First-principles data

With SevenNet-l3i5 (machine-learned potential), we obtain for Mo substituting for Fe in FeAuZn [P4/nmm] (1 in 8) (remark: doubtful: it relaxed to a cell whose proportions differ from the given one's by over 8%) a substitution energy of 0.30 eV.
With LDA, we obtain for a neutral Sb-on-Ga antisite (site 4 of 5) in InGa5AlSb7 [Cm] (28-atom cell, from the pure elements) (remark: doubtful: it includes the strain energy of another functional's geometry) a ΔE_f of 1.53 eV.
With LDA, we obtain for AlCoCu(100) surface [No. 11] (15.4 Å thick layer) a work function Φ of 4.38 eV.
With HSE12s, we obtain for CeRuSn [No. 12] a calculated bandgap energy of 0.00 eV.
Calculations on AgCo₂Cu(100) surface [No. 139] (3.6 Å thick layer) with HSE06 (remark: doubtful: the cells may be in different spin or electronic states, so their differences needn't come from the stated change) yield a maximum local spin moment of 2.198 μ_B.
With PBEsol, we obtain for Hf substituting for La (14-fold site) in La3Ir2 [R-3] (1 in 18) a density of electronic states g(E) within roughly 0.4 eV on either side of the Fermi level of 0.798 states/eV per atom.
With optB88-vdW, we obtain for a substitutional indium impurity at the tin site (InSn) in Mg₇Sn [No. 139] (1/9 substitution) a density of electronic states g(E) within roughly 0.4 eV on either side of the Fermi level of 0.387 states/eV per atom.
With PBEsol, we obtain for a neutral zinc monovacancy (VZn) (site 3 of 7) in S₅Te₂Zn₇ [No. 8] (28 atoms per supercell, pure elements as reference) (remark: doubtful: it relaxed to a cell whose proportions differ from the given one's by over 8%) a ΔE_f of 2.75 eV.
With LDA, we obtain for Mo₄Ti [No. 166] (remark: doubtful: it includes the strain energy of another functional's geometry) a formation energy per atom of -0.14 eV atom⁻¹.
Calculations on a neutral magnesium monovacancy (VMg) in Ga₅HfMg₂ [No. 2] (32 atoms per supercell) with HSE06 yield a density of electronic states g(E) within roughly 0.4 eV on either side of the Fermi level of 0.300 states/eV per atom.
With r2SCAN, we obtain for a substitutional copper impurity at the palladium site (CuPd) in Ag₃Hf₂Pd [No. 99] (1/4 substitution) (remark: doubtful: the cells may be in different spin or electronic states, so their differences needn't come from the stated change) a density of electronic states g(E) within roughly 0.4 eV on either side of the Fermi level of 0.338 states/eV per atom.
Calculations on neutral antisite indium on the titanium sublattice (InTi) in InTi₃ [No. 221] (In-rich environment, 32 atoms per supercell) with PET-OMat-S (machine-learned potential) yield a ΔE_f of 0.19 eV.
With PBEsol+DMFT, we obtain for Cl₆LiTiTl₂(101̄0) surface [No. 164] (5.9 Å thick layer) a calculated bandgap energy of 0.87 eV.
Calculations on a nanosheet of AuHS [No. 39] (N = 3 layers) with vdW-DF3-opt2 yield a cleavage energy E_cl of 0.36 J m-2.
Calculations on AlAs₂In₂Sb [No. 8] with PET-OMat-S (machine-learned potential) yield a shear modulus (VRH average) of 25.65 GPa, an E_Hill of 65.30 GPa, a ν_VRH of 0.273 and an empirical-model Hv of 3.873 GPa.
Calculations on a substitutional hafnium impurity at the gallium site (HfGa) in cubic GaP (1/16 substitution) with r2SCAN yield a length of lattice vector a of 5.483 angstrom, a mean distance between the dopant and its 4 nearest neighbours of 2.492 angstrom and a relative variation of the volume per atom of 1.751 %.
Calculations on MgSb₂Sr₂(110) surface [No. 36] (9.2 Å thick layer) with r²SCAN+rVV10 yield an ionization potential of 3.23 eV.
Calculations on GdOPZn(112̄0) surface [No. 166] (9.7 Å thick layer) with HSE06 yield a net magnetic moment μ of 1.75 μB per atom.
Calculations on CoTa₅(100) surface [No. 12] (4.8 Å thick layer) with PBEsol yield a nearest-neighbor distance averaged over all atoms of 2.603 angstrom, a distance between the top and bottom atomic planes of the slab of 2.752 angstrom and a minimum nearest-neighbour distance of 2.579 angstrom.
With r2SCAN, we obtain for Ca2AuCu [P4/mmm] a density of electronic states g(E) within roughly 0.4 eV on either side of the Fermi level of 0.622 states/eV per atom.
Calculations on a neutral fluorine interstitial (Fᵢ) in Pb₈S₃Se₃Te₂ [No. 6] (32 atoms per supercell) with PBEsol yield a calculated widest gap in the density of states around E_F of 0.336 eV and a calculated energy gap between occupied and unoccupied states of 0.000 eV.
With mBEEF, we obtain for a neutral strontium monovacancy (VSr) in As₃Pd₄SbSr₂ [No. 115] (30 atoms per supercell, pure elements as reference) (remark: doubtful: it includes the strain energy of another functional's geometry) a ΔE_f of 3.65 eV.
With PBEsol, we obtain for a neutral Nb-on-Zr antisite in Zr2Nb2C3 [R-3m] (28-atom cell, from the pure elements) a ΔE_f of 0.29 eV.
Calculations on As substituting for Ge in cubic antiperovskite Ca3GeO [Pm-3m] (1 in 8) with mBEEF (remark: doubtful: it includes the strain energy of another functional's geometry) yield a substitution energy of -0.69 eV.
With HSE06, we obtain for Ag₃PTe₄(100) surface [No. 31] (17.3 Å thick layer) a nearest-neighbor distance averaged over all atoms of 2.601 angstrom, a distance between the top and bottom atomic planes of the slab of 16.77 angstrom and a minimum nearest-neighbour distance of 2.482 angstrom.
With PBEsol, we obtain for Ce substituting for Ca in Ca2Al2O5 [Ima2] (1 in 8) a calculated widest gap in the density of states around E_F of 2.839 eV and a calculated energy gap between occupied and unoccupied states of 0.000 eV.
With PBEsol, we obtain for NiPt₄V₅ [No. 123] a V/N of 13.4 Å³/atom.
Calculations on Ge4P5N3 [R3] with PET-OMat-S (machine-learned potential) yield a formation energy per atom of 0.24 eV atom⁻¹.
Calculations on Ge₄Pt₃Sr₂Zn [No. 21] with r2SCAN yield a density of electronic states g(E) within roughly 0.4 eV on either side of the Fermi level of 0.390 states/eV per atom.
Calculations on AuInTe₂(100) surface [No. 4] (13.7 Å thick layer) with r2SCAN yield a calculated bandgap energy of 0.61 eV.
With HSE06, we obtain for GeMg₂O₄(001) surface [No. 70] (13.5 Å thick layer) a calculated smallest valence-to-conduction band gap at the same k-point of 4.683 eV. Experiment gives GeMg2O4 (spinel, Fd-3m) an optical gap of 5.1 eV (film, spectroscopic ellipsometry).
With LDA, we obtain for a nanosheet of Br₄MnPb [No. 10] (1-layer) a net magnetic moment μ of 0.83 μB per atom.